DFT results

Q: What does r2SCAN+D3(BJ) give for Nb2WVO8 (Cmmm) (remark: not the ground state)?
A: The net magnetic moment μ is 0.24 μ_B/atom.

Q: What does LDA give for FeHf2N (R-3m)?
A: The net magnetic moment μ is 0.22 μ_B/atom.

Task: estimate the HSE06 result for Sn4PtIr3Mn4 (P-43m) (moments aligned ↑↑↓↓).
Answer: net magnetic moment μ 0.00 μ_B/atom

Q: What does PBEsol+SOC give for NpOSe (P4/nmm) (+2.4% uniaxial deformation along [100])?
A: The net magnetic moment μ is 0.89 μ_B/atom.